DFT results

When Y substituting for Ca in CaB2H8 (P42/m) (1 in 4) is calculated with r²SCAN, the M_tot per cell is 1 μ_B and the max. atomic spin moment ms is 0.282 μ_B. We ran GAM on the (100) surface of KGeNO (Pca21) (14.4 Å film) and found that its E_vac − E_CBM is 2.17 eV. We ran MACE-MPA-0 (machine-learned potential) on Co4ZnAl5 (P4/mmm, tetragonal) and found that its bulk elastic modulus is 130 GPa. When ordered ZnSn0.75Ge0.25N2 (P1, triclinic) is calculated with PET-OMat-S+D3(BJ) (machine-learned potential), the atomic volume is 13.1 Å3/atom. We ran HSE06+D3 on a sheet of ordered GaTe0.5Se0.5 (Pnma, orthorhombic) (number of layers: 1) and found that its average nearest-neighbor distance ⟨dNN⟩ is 2.501 Å, its thickness excluding van der Waals radii is 5.121 Å, its lattice constant a is 3.926 Å and its lattice parameter b is 6.770 Å. When orthorhombic zinc silicon nitride (Pna21, orthorhombic) is calculated with HSE12, the calculated widest band gap in the vicinity of the Fermi level is 5.324 eV and the calculated gap between the highest occupied and lowest unoccupied levels is 5.324 eV. We ran HSE06 on the (110) surface of MoAl (Fd-3m) (6.5 Å film) and found that its workfunction is 4.57 eV. We ran r²SCAN+rVV10 on a (1 0 0) slab of MnAu6Ag2 (C2/m, monoclinic) (8.6 Å thick film) and found that its magnetization M is 0.52 μB per atom. We ran HISS on the (11-20) surface of BaPdO3 (P63mc) (8.5 Å film) and found that its calculated smallest direct gap is 3.695 eV. When neutral O at an interstitial site (O_i) in Pt2Au13 (P-1, triclinic) (30-site supercell, μ_Pt at the Pt-rich limit) is calculated with HSE06 (remark: doubtful: it includes the strain energy of another functional's geometry), the formation energy is 1.91 eV. We ran r²SCAN on a (1 0 0) slab of CuAl2-type dichromium boride (10.2 Å thick film) (remark: doubtful) and found that its electronic density of states near the Fermi level (within about 0.2 eV) is 0.669 states/eV per atom, its degree of spin polarisation around EF is 2.46 % and its max. atomic spin moment ms is 3.158 μ_B. When a neutral As vacancy (7-fold site) in HfZrTiPd2Ni2As4 (Pm) (44-atom cell, from the pure elements) is calculated with HSE06 (remark: doubtful: it includes the strain energy of another functional's geometry), the formation energy is 3.47 eV. We ran r²SCAN on a (1 1 0) slab of Ag4Cu (I4/m, tetragonal) (13.4 Å thick film) and found that its surface energy per unit area is 1.13 J m⁻². We ran GGA-PBEsol on La substituting for Ti (La_Ti) in cubic titanium carbide (1 in every 16 substituted) and found that its ΔE_sub is 6.80 eV. When FeNiSe4 (C2/m, monoclinic) is calculated with r²SCAN (remark: doubtful: it includes the strain energy of another functional's geometry), the formation energy per atom is -0.27 eV atom⁻¹. When a (1 0 0) slab of NbSn2 (I4/mmm, tetragonal) (7.3 Å thick film) is calculated with HSEsol, the electronic density of states near the Fermi level (within about 0.2 eV) is 0.420 states/eV per atom. We ran mBEEF on the (100) surface of Mg2Si (P4/nmm) (10.3 Å film) and found that its workfunction is 3.94 eV. We ran r²SCAN on LaCo2P2 (P4/nmm) and found that its atomic volume is 15.1 Å3/atom. When the neutral Ca vacancy (V_Ca) (next to 6 Ba and 6 Ca) in Ba4Ca5 (I4/mmm, tetragonal) (27-atom host supercell) is calculated with r²SCAN, the electronic density of states near the Fermi level (within about 0.4 eV) is 1.429 states/eV per atom. When a neutral I vacancy in LiNi2IO6 (R3) (40-atom cell) is calculated with mTASK (remark: doubtful: the run may have ended in a false, metastable or unconverged electronic or spin state), the M_tot per cell is 7 μ_B. We ran r²SCAN on the neutral Pd vacancy (Vac_Pd) (12-fold site) in VPd5As (P4/mmm, tetragonal) (28-atom host supercell) and found that its electronic density of states near the Fermi level (within about 0.4 eV) is 0.551 states/eV per atom, its degree of spin polarisation around EF is 50.21 % and its max. atomic spin moment ms is 1.986 μ_B. When Cd substituting for W (Cd_W) in WAlO4 (Cmmm, orthorhombic) (1 in every 4 substituted) is calculated with r²SCAN, the lattice constant a is 6.384 Å, the lattice parameter b is 6.616 Å, the lattice parameter c is 2.975 Å, the mean distance between the dopant and its 6 nearest neighbours is 2.208 Å and the change in cell volume per atom is 5.385 %. When the neutral S vacancy (V_S) (site 2 of 5) in ordered Hf0.75Zr0.25S1.25Te0.75 (Pm, monoclinic) (24-atom host supercell) is calculated with BEEF-vdW (remark: doubtful: the moment doesn't fit the electron count, so bands are partly filled on this k-mesh), the M_tot per cell is 1.678 μ_B and the max. atomic spin moment ms is 0.286 μ_B. When Sr2Ir3Rh (R-3m, rhombohedral) is calculated with GGA-PBEsol, the lattice constant a is 5.350 Å and the lattice parameter c is 13.46 Å.